## cubic As1 Ba1 Cu1 in P213, K incorporated on the Ba sublattice (K_Ba), site fraction 1/16
DFT-r2SCAN results
energy of substitution: 1.6 eV

## monoclinic Cu1 Hg1 O2(010) surface in C2/m, d_slab = 4.5 Å
DFT-PBEsol results
maximum atom-resolved spin moment: 0.239 μB

## monoclinic Hf1 O6 V2 in C2/m, Sb incorporated on the vanadium sublattice (Sb_V), site fraction 1/6
TPSSh results
remark: doubtful
calculated widest DOS gap near the Fermi level EF: 1.380 eV

## Hf4 Se8 Te2 Zr1, neutral missing Se atom (v_Se) (site 8 of 8) in a sheet, 30 atoms/cell
MS1 results
work function φ: 4.7 eV

## tetragonal Ni1 Pt2(001) surface in I4/mmm, d_slab = 5.5 Å
rVV10 results
remark: doubtful
magnetocrystalline anisotropy K per atom (K > 0 for an easy axis): -0.992 meV/atom
magnetocrystalline anisotropy energy per unit film area (positive for an easy axis): -6.136 mJ/m²

## LiCaN in P42/mmc
DFT-r2SCAN results
lattice parameter along the a axis: 3.796 Å
unit-cell edge length c: 6.424 Å

## trigonal C2 Hf3 N4 Zr3 in P3m1, neutral missing Zr atom (v_Zr) (site 3 of 3), 36-atom cell, μi = μi(pure element)
DFT-HSE06 results
remark: doubtful: it includes the strain energy of another functional's geometry
ΔEf: 5.1 eV

## hexagonal Al1 C2 Nb4 P1(11-20) surface in P-6m2, d_slab = 4.8 Å
DFT-r2SCAN results
average nearest-neighbor distance: 2.234 Å
film thickness t from the outermost nuclear positions: 3.856 Å
closest atom–atom distance: 2.068 Å

## tetragonal Cu3 Ti5 in P4/mmm, neutral missing Cu atom (v_Cu) (site 1 of 2), 32 atoms/cell
DFT (LDA) results
average DOS within approximately ±0.4 eV of the Fermi level: 1.005 states/eV per atom

## monoclinic Ag3 Au2(001) surface in C2/m, d_slab = 4.5 Å
MS1 results
average DOS within approximately ±0.2 eV of the Fermi level: 0.227 states/eV per atom

## orthorhombic La2 Rh4 Si3 Ti1 in C222, Al incorporated on the Si sublattice (Al_Si) (5-fold site), site fraction 1/9
DFT-r2SCAN results
lattice parameter along the a axis: 5.895 Å
b: 5.899 Å
unit-cell edge length c: 10.37 Å
mean distance between the dopant and its 5 nearest neighbours: 2.504 Å
per-atom volume change ΔV/V0: 0.703 %

## orthorhombic Ag5 Cu1 Ti4 in Amm2
DFT-PBEsol results
magnetization M: 0.2 μB/atom

## orthorhombic Ca2 Mg1 Ni2(100) surface in Immm, d_slab = 6.2 Å
WC results
remark: doubtful
average DOS within approximately ±0.2 eV of the Fermi level: 0.580 states/eV per atom

## tetragonal Co4 Cr1(001) surface in I4/m, d_slab = 5.2 Å
DFT-PBEsol results
remark: doubtful
average nearest-neighbor distance: 2.398 Å
film thickness t from the outermost nuclear positions: 3.507 Å
closest atom–atom distance: 2.388 Å

## orthorhombic Ca1 Cd1 Mg2 Se1 Te3 in Immm
rMS-RPBEl results
E_f: -0.9 eV/atom

## Zn2SnSi2O8 in C2/m, neutral Si vacancy, 26-atom cell
PBEsol+D3(BJ) results
total magnetization of the cell: 3.982 μB
maximum atom-resolved spin moment: 0.805 μB